Calculated properties

compound, symmetry, case, functional, remark, result
BeZn₃Se₄, "Pm, no. 6", (010)-plane biaxial strain: +2.4%, HSE06 hybrid DFT, -, calculated band gap 2.58 eV
Li2Zn2AsP, Cm, -1.2% uniaxial strain along [100], DFT (PBEsol), without LO-TO splitting, top zone-centre optical mode 339 cm^-1
Ag₂CdGeSe₂Te₂, "C2, no. 5", +1% [010] uniaxial strain, r2SCAN meta-GGA, -, minimum optical phonon frequency ω_min at the Γ point (imaginary modes negative) 27.80 cm^-1
AgAsSnS4, Imma, -, DFT (PBEsol), -, V/N 21.6 Å^3/atom
Ca₆GeO₈, "Fm3̄m, no. 225", -, PET-OMat-S+D3(BJ) (machine-learned potential), -, longitudinal wave velocity of the polycrystalline aggregate 7.641 km s⁻¹; transverse sound velocity vt of the polycrystalline aggregate 4.528 km s⁻¹; Debye temperature from elastic wave velocities 620.9 K
PbSnSSe, "P2/m, no. 10", (010)-plane biaxial strain: +1.6%, MACE-MPA-0 (machine-learned potential), -, energy relative to the unstrained structure 3.490 meV per atom; half-trace of the in-plane stress tensor (compression negative) 1.244 GPa
GdTaSbO, "P4/nmm, no. 129", -, HSE06 hybrid DFT, -, formation energy -1.71 eV atom⁻¹
NaY₂AgSe₄, "P2/m, no. 10", -2% [010] uniaxial strain, HSE06 hybrid DFT, -, V/N 24.7 Å^3/atom